Relaxed structures from a DFT study of a Ge dangling bond (backed by three Ge) near the interface of SiO2 on Ge(001)

They can include metastable forms and reference structures, such as a clean host or a free molecule. Learned potentials proposed many of the starting structures, and made any amorphous part.

A reaction's end (Ge96H6NO71Si30, net moment 1 μB), relaxed in r2SCAN:
204
Lattice="11.3532 0 0 0 11.3532 0 -0.0758 -0.4005 28.642" pbc="T T T"
O 11.326 5.706 0.367
O 5.64 11.225 0.359
Ge 9.824 10.118 0.628
Ge 6.934 6.855 0.808
Ge 10.268 4.381 0.885
Ge 3.636 3.692 1.042
Ge 4.505 10.05 1.034
Ge 6.691 1.117 1.062
Ge 1.993 1.846 1.089
Ge 1.13 6.797 1.15
Ge 8.42 5.454 2.165
Ge 11.162 8.585 2.151
Ge 0.048 2.739 2.291
Ge 5.645 8.338 2.305
Ge 8.436 11.271 2.273
Ge 5.448 2.73 2.366
Ge 2.698 5.465 2.43
Ge 2.848 11.294 2.359
Ge 9.805 7.025 3.578
Ge 1.32 9.847 3.641
Ge 9.887 1.333 3.657
Ge 7.009 4.112 3.667
Ge 4.179 6.945 3.705
Ge 7.085 9.775 3.715
Ge 4.207 1.271 3.877
Ge 1.31 4.115 3.881
Ge 8.442 2.718 5.093
Ge 5.621 5.549 5.116
Ge 11.207 5.622 5.107
Ge 2.732 8.4 5.07
Ge 8.465 8.363 5.133
Ge 11.285 11.254 5.1
Ge 2.76 2.693 5.241
Ge 5.657 11.182 5.173
Ge 9.817 4.178 6.526
Ge 1.321 6.998 6.53
Ge 7.015 6.973 6.545
Ge 4.155 9.789 6.53
Ge 9.88 9.812 6.529
Ge 1.313 1.286 6.59
Ge 7.059 1.29 6.554
Ge 4.207 4.142 6.571
Ge 11.249 2.755 7.941
Ge 2.753 5.567 7.942
Ge 5.579 8.382 7.942
Ge 5.622 2.709 7.974
Ge 8.413 5.561 7.977
Ge 11.281 8.411 7.977
Ge 2.748 11.215 7.966
Ge 8.462 11.223 7.958
Ge 4.174 1.286 9.373
Ge 9.857 1.324 9.357
Ge 7.023 4.135 9.407
Ge 1.33 4.152 9.372
Ge 4.175 6.969 9.367
Ge 9.839 6.985 9.388
Ge 1.335 9.827 9.41
Ge 6.991 9.818 9.351
Ge 5.592 -0.126 10.797
Ge 11.264 -0.064 10.792
Ge 2.752 2.713 10.78
Ge 8.445 2.698 10.8
Ge 5.581 5.55 10.797
Ge 11.262 5.56 10.801
Ge 2.778 8.396 10.777
Ge 8.394 8.416 10.782
Ge 1.343 1.317 12.244
Ge 7.01 1.291 12.217
Ge 4.196 4.093 12.205
Ge 9.867 4.098 12.222
Ge 1.351 7.005 12.177
Ge 6.998 6.976 12.214
Ge 4.187 9.79 12.224
Ge 9.785 9.9 12.165
Ge 11.257 8.509 13.485
Ge 2.75 -0.153 13.628
Ge 2.761 5.536 13.559
Ge 8.384 5.492 13.577
Ge 8.375 -0.106 13.696
Ge 5.654 2.721 13.652
Ge 11.271 2.7 13.706
Ge 5.574 8.375 13.683
Ge 9.873 6.994 14.78
Ge 4.181 1.259 15.005
Ge 9.749 1.361 15.144
Ge 1.326 4.228 15.063
Ge 6.874 4.291 15.11
Ge 4.036 7.023 15.054
Ge 1.255 9.89 15.059
Ge 6.96 9.784 15.151
Ge 0.335 6.2 16.167
Ge 3.007 2.94 16.274
Ge 2.117 7.979 16.267
Ge 8.715 8.482 16.271
Ge 8.673 3.19 16.357
Ge 5.538 -0.1 16.533
H 9.815 4.2 16.492
Ge 10.938 11.03 16.5
Ge 5.183 5.5 16.626
O 9.978 9.582 16.791
O 4.352 3.935 16.855
O 6.701 0.922 17.399
O 2.39 2.27 17.822
O 6.569 5.758 17.774
O 10.894 5.998 17.758
O 8.413 7.69 17.826
O 4.604 10.458 17.858
O 8.401 2.75 18.076
O 5.872 8.208 18.13
O 11.218 0.05 18.227
H 3.018 5.719 18.236
N 3.919 6.189 18.234
H 3.753 7.187 18.22
Si 7.058 7.135 18.471
Si 7.132 1.913 18.605
O 1.395 4.53 18.746
O 5.927 2.892 19.024
Si 5.223 9.438 18.955
Si 2.227 3.191 19.127
H 4.356 5.977 19.13
Si 0.204 5.556 19.154
O 8.953 10.453 19.395
Si 10.552 10.711 19.536
O 3.612 3.753 19.736
O 11.166 9.246 19.834
O 0.879 6.851 19.864
O 4.103 8.796 19.928
O 6.357 10.102 19.859
O 7.457 1.119 19.971
O 10.475 4.845 20.1
O 7.276 7.028 20.093
Si 5.141 3.628 20.189
O 1.53 2.387 20.337
Si 7.678 10.908 20.267
O 5.635 5.145 20.421
Si 0.555 8.174 20.744
O 10.826 0.312 20.819
Si 6.907 5.836 21.136
O 9.588 2.601 21.227
O 8.116 4.777 21.23
Si 9.62 4.213 21.31
Si 3.454 8.364 21.345
O 1.919 8.853 21.302
O 3.419 6.732 21.467
O 5.235 2.949 21.65
O 1.698 4.526 21.834
O 7.901 10.655 21.838
Si 10.46 1.421 21.929
Si 1.623 2.879 21.885
O 11.098 7.672 22.064
Si 2.692 5.665 22.472
O 0.393 2.139 22.6
O 6.474 6.307 22.633
O 4.249 9.062 22.568
O 2.928 2.393 22.686
O 10.338 4.598 22.713
Si 4.281 3.239 22.933
Si 8.201 0.072 23.225
O 9.686 0.692 23.151
O 3.884 4.801 23.162
O 7.183 1.308 23.446
O 1.791 6.574 23.462
Si 0.382 7.397 23.538
O 4.887 0.116 23.582
Si 4.375 9.974 23.907
O 8.344 5.33 24.12
O 5.063 2.685 24.209
Si 9.931 5.138 24.175
Si 7.068 6.291 24.154
O 0.627 8.832 24.222
Si 5.801 1.252 24.277
O 10.699 6.538 24.422
O 7.976 10.364 24.421
O 7.542 7.79 24.491
O 2.919 10.135 24.567
O 5.497 9.346 24.901
Si 7.099 9.203 25.126
Si 1.637 9.483 25.289
O 10.238 4.128 25.402
O 6.141 5.712 25.371
O 6.102 0.988 25.85
O 8.308 2.437 26.069
O 2.199 8.303 26.244
O 0.822 10.577 26.172
Si 9.216 3.684 26.584
H 9.662 7.891 26.643
O 7.487 9.196 26.704
Si 6.895 2.053 26.785
Si 6.549 4.979 26.785
O 6.028 3.44 26.859
O 8.181 4.917 26.919
Si 8.662 8.468 27.569
Si 2.438 8.352 27.837
Si 0.807 10.858 27.775
O 9.959 3.238 27.938
O 1.669 0.843 28.057
O 5.947 5.774 28.069
O 7.239 1.478 28.238
O 3.941 8.822 28.181
H 3.917 3.65 28.251
O 2.079 6.914 28.44
O 10.731 -0.324 28.508
O 1.448 9.506 28.458
O 8.1 7.38 28.604

A reaction's end (Ge96H6NO71Si30, net moment 1 μB), relaxed in r2SCAN:
204
Lattice="11.3532 0 0 0 11.3532 0 -0.0758 -0.4005 28.642" pbc="T T T"
O 11.325 5.708 0.357
O 5.636 11.228 0.361
Ge 9.816 10.125 0.633
Ge 6.931 6.869 0.808
Ge 10.267 4.389 0.893
Ge 3.637 3.701 1.033
Ge 4.503 10.054 1.037
Ge 6.693 1.12 1.052
Ge 1.993 1.855 1.083
Ge 1.129 6.804 1.131
Ge 11.167 8.59 2.144
Ge 8.428 5.476 2.165
Ge 0.054 2.749 2.293
Ge 5.651 8.351 2.31
Ge 8.437 11.285 2.276
Ge 5.455 2.743 2.352
Ge 2.703 5.479 2.416
Ge 2.85 11.305 2.355
Ge 9.817 7.036 3.579
Ge 1.325 9.855 3.634
Ge 9.894 1.344 3.655
Ge 7.017 4.124 3.657
Ge 4.184 6.954 3.699
Ge 7.092 9.787 3.717
Ge 4.218 1.282 3.867
Ge 1.321 4.129 3.875
Ge 8.452 2.732 5.087
Ge 5.631 5.559 5.107
Ge 11.221 5.633 5.107
Ge 2.743 8.413 5.065
Ge 8.476 8.375 5.132
Ge 11.294 11.263 5.093
Ge 2.773 2.706 5.233
Ge 5.665 11.196 5.171
Ge 7.071 1.304 6.548
Ge 9.829 4.186 6.521
Ge 1.339 7.011 6.525
Ge 7.027 6.98 6.538
Ge 4.168 9.799 6.527
Ge 9.893 9.823 6.524
Ge 1.327 1.293 6.58
Ge 4.222 4.154 6.562
Ge 11.265 2.761 7.934
Ge 2.774 5.579 7.936
Ge 5.599 8.394 7.938
Ge 5.638 2.725 7.967
Ge 8.426 5.569 7.972
Ge 11.298 8.423 7.971
Ge 2.763 11.227 7.963
Ge 8.475 11.234 7.952
Ge 7.013 9.826 9.349
Ge 4.192 1.302 9.364
Ge 9.873 1.329 9.35
Ge 7.04 4.143 9.407
Ge 1.354 4.158 9.356
Ge 4.204 6.976 9.365
Ge 9.858 6.993 9.374
Ge 1.353 9.835 9.405
Ge 5.615 -0.106 10.787
Ge 11.279 -0.057 10.791
Ge 2.772 2.725 10.776
Ge 8.465 2.705 10.801
Ge 5.609 5.562 10.81
Ge 11.282 5.563 10.778
Ge 2.8 8.4 10.77
Ge 8.43 8.427 10.779
Ge 1.355 1.331 12.229
Ge 7.032 1.302 12.221
Ge 4.213 4.104 12.209
Ge 9.895 4.109 12.208
Ge 1.353 7.014 12.154
Ge 7.047 6.987 12.22
Ge 4.183 9.834 12.201
Ge 9.817 9.899 12.177
Ge 2.757 5.546 13.55
Ge -0.021 8.541 13.506
Ge 2.708 -0.17 13.633
Ge 8.443 5.5 13.603
Ge 5.619 8.44 13.638
Ge 8.406 -0.103 13.706
Ge 5.667 2.727 13.669
Ge 11.283 2.705 13.704
Ge 9.969 7.008 14.789
Ge 4.173 1.235 14.978
Ge 4.109 7.04 14.956
Ge 1.337 4.221 15.071
Ge 6.934 4.275 15.116
Ge 1.438 9.705 15.127
Ge 9.823 1.309 15.153
Ge 6.989 9.794 15.167
Ge 3.012 2.91 16.267
Ge 0.37 6.16 16.25
Ge 8.727 8.443 16.268
Ge 8.721 3.139 16.386
Ge 5.526 -0.096 16.532
H 9.862 4.147 16.542
Ge 11.043 10.91 16.493
Ge 5.062 5.535 16.689
Ge 2.416 7.543 16.712
O 4.41 3.889 16.763
O 9.947 9.57 16.838
O 6.622 0.989 17.402
O 2.399 2.265 17.826
O 10.824 5.95 17.784
O 8.348 7.594 17.776
H 2.312 8.617 17.791
O 4.595 10.45 17.849
O 6.423 5.715 17.853
N 3.588 6.307 17.853
O 8.394 2.73 18.098
O 5.829 8.179 18.132
O 11.262 0.001 18.214
H 3.089 5.568 18.34
Si 7.001 7.094 18.484
Si 7.082 1.95 18.621
H 3.976 6.89 18.59
O 1.249 4.428 18.799
Si 5.199 9.424 18.948
O 5.933 2.988 19.044
Si 2.22 3.181 19.135
Si 0.121 5.52 19.192
O 8.931 10.514 19.352
Si 10.537 10.71 19.515
O 3.587 3.905 19.593
O 11.091 9.226 19.849
O 6.354 10.075 19.836
O 0.822 6.824 19.869
O 4.086 8.791 19.932
O 7.368 1.123 19.977
O 7.28 7.012 20.098
Si 5.077 3.725 20.16
O 10.371 4.87 20.15
Si 7.652 10.917 20.242
O 1.696 2.324 20.395
O 5.576 5.207 20.502
Si 0.51 8.158 20.742
O 10.818 0.338 20.777
Si 6.872 5.864 21.181
O 9.532 2.595 21.25
O 8.044 4.764 21.31
Si 3.415 8.379 21.343
O 1.878 8.859 21.268
Si 9.55 4.207 21.363
O 3.376 6.753 21.482
O 5.056 2.952 21.58
O 1.703 4.515 21.827
O 7.901 10.642 21.807
Si 10.438 1.417 21.91
Si 1.639 2.867 21.927
O 11.072 7.668 22.076
Si 2.67 5.674 22.48
O 0.364 2.148 22.572
O 4.199 9.097 22.561
O 6.467 6.375 22.674
O 10.299 4.587 22.752
O 2.872 2.424 22.857
Si 4.247 3.267 22.951
O 9.695 0.653 23.13
Si 8.203 0.054 23.195
O 3.872 4.834 23.182
O 7.197 1.302 23.404
O 1.753 6.56 23.475
Si 0.358 7.403 23.549
O 4.874 0.152 23.557
Si 4.351 10.015 23.894
Si 5.819 1.273 24.238
O 5.134 2.731 24.165
Si 9.904 5.155 24.208
O 8.317 5.346 24.161
Si 7.044 6.311 24.2
O 0.625 8.842 24.218
O 10.668 6.559 24.439
O 7.964 10.36 24.398
O 7.521 7.799 24.575
O 2.898 10.187 24.563
O 5.474 9.382 24.886
Si 7.071 9.237 25.141
Si 1.629 9.508 25.282
O 10.227 4.156 25.439
O 6.112 5.715 25.405
O 6.105 0.996 25.812
O 8.3 2.449 26.063
O 2.212 8.334 26.231
O 0.801 10.587 26.171
Si 9.199 3.691 26.605
H 9.628 7.958 26.621
O 7.459 9.281 26.721
Si 6.887 2.049 26.77
Si 6.524 4.971 26.81
O 6.009 3.429 26.866
O 8.156 4.913 26.951
Si 8.63 8.514 27.561
Si 2.437 8.365 27.827
Si 0.798 10.868 27.775
O 9.936 3.231 27.957
O 1.659 0.854 28.053
O 5.921 5.748 28.106
O 7.236 1.456 28.214
H 3.908 3.654 28.239
O 3.94 8.817 28.189
O 2.061 6.922 28.41
O 10.726 -0.319 28.516
O 1.45 9.519 28.452
O 8.059 7.391 28.552

A reaction's end (Ge96H6NO71Si30, net moment 1 μB), relaxed in r2SCAN:
204
Lattice="11.3532 0 0 0 11.3532 0 -0.0758 -0.4005 28.642" pbc="T T T"
O 11.305 5.7 0.368
O 5.62 11.22 0.354
Ge 9.824 10.107 0.649
Ge 6.912 6.859 0.783
Ge 10.251 4.378 0.904
Ge 6.682 1.11 1.04
Ge 3.628 3.689 1.031
Ge 4.493 10.046 1.042
Ge 1.982 1.847 1.081
Ge 1.116 6.79 1.137
Ge 8.401 5.464 2.154
Ge 11.158 8.574 2.156
Ge 0.039 2.734 2.291
Ge 5.442 2.725 2.348
Ge 5.634 8.332 2.3
Ge 8.418 11.266 2.268
Ge 2.688 5.462 2.415
Ge 2.833 11.294 2.354
Ge 9.874 1.328 3.646
Ge 9.79 7.023 3.572
Ge 1.311 9.843 3.637
Ge 6.996 4.111 3.651
Ge 4.166 6.941 3.694
Ge 7.069 9.772 3.706
Ge 4.197 1.272 3.864
Ge 1.301 4.114 3.87
Ge 8.431 2.717 5.078
Ge 5.608 5.543 5.101
Ge 11.193 5.615 5.094
Ge 2.722 8.395 5.062
Ge 8.448 8.364 5.122
Ge 11.27 11.249 5.088
Ge 2.75 2.694 5.228
Ge 5.641 11.179 5.16
Ge 7.045 1.287 6.534
Ge 9.805 4.172 6.513
Ge 1.307 6.991 6.513
Ge 7.003 6.967 6.527
Ge 4.144 9.785 6.518
Ge 9.86 9.812 6.513
Ge 1.302 1.281 6.57
Ge 4.194 4.143 6.557
Ge 11.237 2.744 7.922
Ge 2.74 5.564 7.93
Ge 5.565 8.371 7.926
Ge 11.26 8.404 7.948
Ge 8.441 11.22 7.946
Ge 5.61 2.707 7.951
Ge 8.402 5.561 7.962
Ge 2.733 11.211 7.95
Ge 4.171 1.279 9.349
Ge 9.838 1.321 9.338
Ge 1.325 4.134 9.35
Ge 6.98 9.797 9.334
Ge 7.003 4.136 9.38
Ge 4.157 6.971 9.358
Ge 9.835 6.98 9.371
Ge 1.305 9.819 9.373
Ge 2.735 8.4 10.749
Ge 5.573 -0.147 10.774
Ge 11.237 -0.082 10.765
Ge 2.748 2.697 10.764
Ge 8.426 2.711 10.771
Ge 5.563 5.545 10.785
Ge 11.266 5.551 10.773
Ge 8.393 8.407 10.775
Ge 1.322 1.297 12.196
Ge 7.02 1.261 12.164
Ge 4.165 4.098 12.198
Ge 9.872 4.095 12.184
Ge 1.352 6.981 12.161
Ge 6.971 6.984 12.198
Ge 4.117 9.81 12.194
Ge 9.77 9.893 12.165
Ge 8.395 5.496 13.549
Ge 11.238 8.466 13.461
Ge 2.684 -0.146 13.647
Ge 5.598 2.633 13.586
Ge 2.731 5.525 13.599
Ge 5.5 8.389 13.619
Ge 8.387 -0.073 13.701
Ge 11.314 2.732 13.654
Ge 9.816 7.028 14.793
Ge 4.097 1.3 15.032
Ge 7.058 4.017 14.982
Ge 1.28 9.739 15.048
Ge 6.827 9.856 15.034
Ge 9.896 1.331 15.108
Ge 1.202 4.313 15.085
Ge 4.147 6.932 15.058
Ge 8.539 8.584 16.162
Ge 2.972 3.095 16.277
Ge 5.504 5.3 16.299
Ge 2.284 7.906 16.317
Ge 8.82 3.082 16.398
Ge 5.479 -0.066 16.543
H 9.849 4.199 16.55
Ge 10.98 10.935 16.463
Ge 0.034 6.914 16.616
O 9.501 9.982 16.632
O 4.202 4.239 16.875
H 11.014 8.277 17.248
O 6.628 1.048 17.286
O 6.54 5.695 17.705
O 8.232 7.782 17.706
O 2.493 2.335 17.821
O 10.719 5.838 17.865
O 4.692 10.472 17.939
N 2.383 8.561 18.02
O 8.427 2.678 18.094
H 2.809 9.476 18.085
O 0.041 -0.13 18.178
O 5.655 8.022 18.217
Si 6.975 7.082 18.43
Si 7.066 1.946 18.565
H 2.854 7.925 18.648
O 1.335 4.498 18.738
O 5.935 3.026 18.934
Si 5.28 9.383 19.001
Si 2.28 3.26 19.126
Si 0.149 5.47 19.219
O 9.062 10.725 19.34
Si 10.66 10.729 19.54
O 3.626 3.925 19.69
O 6.622 9.905 19.683
O 7.227 1.087 19.918
O 0.792 6.802 19.883
O 11.038 9.208 19.928
O 7.406 6.951 20.009
Si 5.149 3.752 20.119
O 10.496 4.708 20.198
O 4.231 9.002 20.155
Si 7.726 10.935 20.195
O 1.662 2.397 20.345
O 5.672 5.229 20.431
O 11.018 0.349 20.786
Si 0.53 8.14 20.754
Si 6.975 5.847 21.128
O 1.905 8.852 21.246
O 9.558 2.51 21.311
O 8.122 4.724 21.293
Si 9.61 4.126 21.398
Si 3.446 8.408 21.426
O 5.232 2.978 21.543
O 3.432 6.776 21.462
O 7.94 10.674 21.766
Si 10.546 1.376 21.937
Si 1.691 2.892 21.891
O 1.739 4.541 21.851
O 11.134 7.632 22.108
Si 2.747 5.684 22.464
O 0.449 2.152 22.592
O 6.568 6.375 22.618
O 2.984 2.42 22.721
O 4.127 9.034 22.75
O 10.341 4.532 22.789
Si 4.352 3.267 22.875
O 9.786 0.571 23.124
O 3.964 4.829 23.12
Si 8.263 0.041 23.175
O 7.271 1.296 23.404
O 4.932 0.128 23.55
O 1.862 6.574 23.49
Si 0.452 7.389 23.566
Si 4.36 10.036 23.997
O 5.188 2.718 24.121
Si 5.875 1.264 24.214
Si 9.973 5.149 24.229
O 8.394 5.391 24.17
Si 7.092 6.314 24.163
O 0.706 8.851 24.199
O 7.988 10.343 24.366
O 10.782 6.527 24.465
O 7.508 7.809 24.569
O 2.93 10.286 24.699
O 5.496 9.422 24.984
Si 7.099 9.248 25.154
O 6.147 5.687 25.348
Si 1.645 9.529 25.313
O 10.259 4.151 25.471
O 6.133 0.995 25.796
O 8.314 2.451 26.064
O 2.212 8.332 26.245
O 0.752 10.561 26.198
Si 9.21 3.69 26.614
H 9.659 7.895 26.648
O 7.533 9.293 26.72
Si 6.895 2.051 26.76
O 6.017 3.431 26.85
Si 6.537 4.972 26.772
O 8.166 4.914 26.949
Si 8.668 8.492 27.57
Si 2.43 8.352 27.839
Si 0.787 10.856 27.795
O 9.924 3.215 27.974
O 1.656 0.842 28.052
O 5.921 5.771 28.05
O 7.225 1.457 28.21
H 3.909 3.646 28.239
O 3.934 8.796 28.203
O 2.046 6.909 28.416
O 1.447 9.508 28.47
O 10.732 -0.318 28.565
O 8.057 7.407 28.58

A reaction's end (Ge96H6NO71Si30, net moment 1 μB), relaxed in r2SCAN:
204
Lattice="11.3532 0 0 0 11.3532 0 -0.0758 -0.4005 28.642" pbc="T T T"
O 0.003 5.699 0.342
O 5.654 11.232 0.348
Ge 9.829 10.113 0.684
Ge 6.971 6.883 0.781
Ge 10.295 4.385 0.885
Ge 6.713 1.119 1.041
Ge 3.66 3.704 1.023
Ge 4.524 10.061 1.036
Ge 2.018 1.862 1.087
Ge 1.148 6.795 1.136
Ge 8.453 5.479 2.143
Ge 11.187 8.575 2.161
Ge 0.072 2.743 2.288
Ge 5.477 2.743 2.341
Ge 5.677 8.348 2.29
Ge 8.441 11.283 2.292
Ge 2.724 5.471 2.415
Ge 2.869 11.306 2.353
Ge 7.04 4.126 3.641
Ge 9.831 7.024 3.582
Ge 1.349 9.852 3.633
Ge 9.914 1.341 3.654
Ge 4.211 6.95 3.686
Ge 7.101 9.778 3.72
Ge 4.239 1.283 3.861
Ge 1.337 4.12 3.871
Ge 2.757 8.395 5.05
Ge 8.461 2.724 5.074
Ge 5.643 5.544 5.094
Ge 11.232 5.617 5.099
Ge 8.483 8.361 5.128
Ge 11.304 11.248 5.087
Ge 2.784 2.694 5.228
Ge 5.672 11.185 5.164
Ge 7.082 1.292 6.536
Ge 9.841 4.171 6.514
Ge 1.349 6.996 6.512
Ge 7.036 6.96 6.532
Ge 4.177 9.782 6.515
Ge 9.903 9.807 6.52
Ge 1.338 1.277 6.574
Ge 4.232 4.143 6.557
Ge 11.266 2.736 7.923
Ge 2.765 5.554 7.924
Ge 5.591 8.362 7.922
Ge 2.763 11.195 7.949
Ge 8.473 11.209 7.936
Ge 5.634 2.696 7.951
Ge 8.434 5.548 7.964
Ge 11.297 8.392 7.957
Ge 9.871 1.302 9.337
Ge 7.014 9.787 9.327
Ge 4.195 1.265 9.352
Ge 1.354 4.125 9.353
Ge 7.034 4.12 9.384
Ge 4.182 6.956 9.355
Ge 9.867 6.964 9.379
Ge 1.347 9.804 9.39
Ge 11.264 -0.102 10.763
Ge 2.753 2.663 10.757
Ge 8.445 2.673 10.771
Ge 5.581 5.521 10.771
Ge 11.278 5.515 10.78
Ge 2.777 8.375 10.771
Ge 8.406 8.378 10.76
Ge 5.599 11.183 10.761
Ge 9.795 9.861 12.149
Ge 7.028 1.234 12.174
Ge 1.332 1.276 12.222
Ge 4.191 4.058 12.174
Ge 9.873 4.058 12.197
Ge 1.359 6.958 12.163
Ge 6.985 6.962 12.189
Ge 4.178 9.788 12.213
Ge 2.763 5.477 13.548
Ge 8.393 5.473 13.52
Ge 11.245 8.447 13.462
Ge 2.724 -0.177 13.629
Ge 5.605 2.6 13.586
Ge 5.565 8.368 13.649
Ge 8.381 -0.144 13.679
Ge 11.248 2.628 13.682
Ge 9.84 6.962 14.78
Ge 4.138 1.235 15.045
Ge 7.052 4.015 14.969
Ge 1.297 4.143 15.027
Ge 4.161 6.897 15.022
Ge 1.288 9.764 15.042
Ge 6.944 9.781 15.124
Ge 9.819 1.226 15.168
Ge 2.123 7.726 16.081
Ge 0.243 6.059 16.165
Ge 3 2.978 16.301
Ge 5.468 5.251 16.307
Ge 8.649 8.451 16.259
Ge 8.747 3.016 16.423
Ge 5.487 -0.154 16.539
Ge 10.982 10.85 16.508
H 9.828 4.086 16.59
O 4.148 4.212 16.876
O 9.936 9.479 16.892
O 6.559 0.983 17.377
O 6.42 5.644 17.778
O 10.794 6.078 17.778
O 8.14 7.694 17.765
O 2.408 2.354 17.869
O 4.604 10.385 17.907
N 2.557 8.075 17.993
O 8.314 2.701 18.13
O 0.076 -0.116 18.207
H 3.471 7.669 18.203
H 2.618 9.073 18.185
O 5.55 7.974 18.308
Si 6.88 7.025 18.488
Si 6.97 1.944 18.61
H 1.87 7.65 18.631
O 1.183 4.511 18.771
O 5.81 2.999 18.964
Si 5.242 9.395 19.025
Si 2.197 3.313 19.145
Si 0.062 5.588 19.18
O 9.035 10.793 19.303
Si 10.631 10.779 19.543
O 3.534 4.054 19.638
O 6.606 9.927 19.641
O 0.771 6.897 19.876
O 7.179 1.111 19.979
O 11 9.256 19.967
Si 5.03 3.771 20.124
O 7.312 6.941 20.07
O 10.319 4.948 20.15
O 4.162 9.071 20.172
Si 7.702 10.958 20.185
O 1.658 2.451 20.403
O 5.59 5.218 20.5
O 10.981 0.406 20.782
Si 0.467 8.195 20.825
O 9.584 2.611 21.218
Si 6.886 5.846 21.196
O 1.858 8.902 21.266
Si 9.553 4.223 21.37
O 8.026 4.717 21.353
O 5.043 2.957 21.524
O 3.386 6.826 21.47
Si 3.405 8.458 21.456
O 7.935 10.651 21.743
Si 10.499 1.455 21.911
Si 1.639 2.952 21.948
O 1.698 4.601 21.872
O 11.092 7.645 22.154
Si 2.718 5.733 22.487
O 0.381 2.216 22.614
O 6.495 6.394 22.678
O 10.306 4.614 22.751
O 4.095 9.073 22.771
O 2.884 2.488 22.851
Si 4.279 3.299 22.913
Si 8.219 0.062 23.144
O 9.716 0.656 23.08
O 3.934 4.876 23.135
O 7.206 1.305 23.34
O 1.846 6.628 23.516
O 4.868 0.176 23.553
Si 0.425 7.416 23.617
Si 4.325 10.081 24.021
O 5.178 2.763 24.117
Si 5.842 1.296 24.202
Si 9.945 5.172 24.223
O 8.372 5.438 24.175
Si 7.058 6.344 24.213
O 0.669 8.886 24.224
O 7.966 10.372 24.341
O 10.768 6.536 24.502
O 7.468 7.844 24.605
O 2.892 10.319 24.713
O 5.476 9.479 24.993
Si 7.08 9.299 25.168
Si 1.616 9.558 25.341
O 10.243 4.135 25.424
O 6.136 5.701 25.399
O 6.134 1.008 25.77
O 8.327 2.434 26.048
O 0.724 10.584 26.223
O 2.199 8.355 26.251
Si 9.223 3.674 26.6
H 9.693 8.038 26.612
O 7.539 9.377 26.722
Si 6.911 2.041 26.753
O 6.031 3.417 26.849
Si 6.548 4.959 26.807
O 8.179 4.893 26.94
Si 8.678 8.556 27.557
Si 2.444 8.376 27.847
Si 0.785 10.874 27.824
O 9.964 3.219 27.949
O 1.661 0.856 28.06
O 5.944 5.726 28.106
O 7.255 1.437 28.191
H 3.925 3.66 28.227
O 3.95 8.833 28.185
O 2.083 6.928 28.421
O 8.063 7.376 28.446
O 1.456 9.524 28.48
O 10.732 -0.307 28.594
